Computed values

formula  system  functional  remark  Bader net atomic charge of the reacting Ru at the saddle point [e]  Bader net atomic charge of the reacting C at the saddle point [e]  Bader net atomic charge of the reacting H at the saddle point [e]
bare Ru(0001)  reaction Hf(NMe2)4 → C8H23HfN4* + H* (by C-H scission; Hf(NMe2)4 = tetrakis(dimethylamido)hafnium) at a full inhibitor layer of CF3C2H4SH (bound by CF3C2H4SH → C3H4SF3* + ½ H2; 5.7 per nm²), less one molecule per cell,, 1.57 nm² cell  r²SCAN+rVV10  an unconfirmed saddle; the reference layer relaxed to a lower form  0.01  0.59  -0.20